Calculated properties

hybrid DFT (HSE06) predicts that a S_N-Hᵢ pair in c-BN (charge +1, spin 1/2, about Cs symmetry, nucleus: B with 4 N at 1.53 to 1.59 Å, 2.21 Å from the atom with the most spin, mean of 2 alike) (remark: this charge is never the stable one; in a test radical the isotropic part was over 25% off the all-electron value) has an isotropic ¹¹B hyperfine coupling a of 13.8 MHz and an axial ¹¹B hyperfine coupling b (A∥ = a + 2b) of 1.01 MHz.